Simulation summary

HSE06 ΔSCF on r²SCAN+rVV10 geometries run on bare wurtzite ZnO(10-10), surface Zn atom (bonded to 3 O, and to F of the adsorbate; 1.0 Å below the adsorbate-free surface's top heavy atom; Zn-O 1.86 to 1.96 Å, Zn-adsorbate F 2.01 Å; one of 3 alike) beside the adsorbed product of the step WF5* → WF4* + F* (earlier: WF6 dissociates at its bond to F), coverage 0.75 per nm² (remark: its lab check passed, but had no case like this; the product may have lower forms) finished: Zn 2p3/2 BE shift from the substrate signal = 0.19 eV